CrTi₃HfN₅ in No. 107 was studied in DFT-LDA, where its mean density of states in a window of roughly ±0.2 eV centred on EF equals 0.368 states/eV per atom, its spin polarization P close to the Fermi level equals -11.36 % and its maximum local spin moment equals 2.305 Bohr magnetons.

dhcp palladium in No. 194 (P63/mmc starting geometry) was studied in PW91, where its mean density of states in a window of roughly ±0.2 eV centred on EF equals 2.246 states/eV per atom, its mean Fermi velocity ⟨vF⟩ equals 2.203 10⁵ m/s, its modulus of rigidity (Hill average) equals 39.84 GPa, its isotropic Young's modulus in the Voigt–Reuss–Hill (VRH) scheme equals 111.1 GPa and its energy relative to the face-centred cubic (fcc) structure equals 14.36 meV atom⁻¹. Experiment gives Pd (Fm-3m) a shear modulus of 48.1 GPa (293 K) and a Young's modulus of 112 GPa (in tension).